Calculated properties

tetragonal AlTiN2 in I41/amd, Cl bound to the Al vacancy, Cl next to 6 N, 3 Ti and 1 Al, with one Ti shifted from its own site onto an Al site; r²SCAN; closest Cl-N contact: 2.18 Å; closest Cl-Ti contact: 2.38 Å; closest Cl-Al contact: 2.69 Å; distance from Cl to the nearest ideal Ti lattice site (vacant): 0.56 Å